Simulation summary

## rhombohedral C₃Hf₄S in #166, neutral O interstitial, pure-element reservoirs, 32-atom supercell
HSE06 results
remark: doubtful: it includes the strain energy of another functional's geometry
E_f: -0.51 eV

## cubic Cs₂F₆NaTi (110) in #225, film 12.3 angstroms in thickness
SevenNet-l3i5 (machine-learned potential) results
surface formation energy: 0.23 J/m^2

## tetragonal GaPd₄Y₅ (110) in #123, film 7.4 angstroms in thickness
PBEsol results
mean density of states in a window of roughly ±0.2 eV centred on EF: 0.734 states/eV per atom

## half-Heusler AsIrZr
HSE12s results
calculated band-gap energy: 1.03 eV

## hexagonal CuInLa (10-10) in #189, film 19.3 angstroms in thickness
r2SCAN results
calculated band-gap energy: 0.00 eV

## CaZn2Bi2 in P-3m1
SevenNet-l3i5 (machine-learned potential) results
remark: without LO-TO splitting
ω_max(Γ): 120 1/cm

## cubic Co₄MgY in #216
SevenNet-l3i5 (machine-learned potential) results
B0: 107 GPa

## Sn3Ge2S5Se5 in Cm
SevenNet-l3i5+D3(BJ) (machine-learned potential) results
E_form: -0.36 eV/atom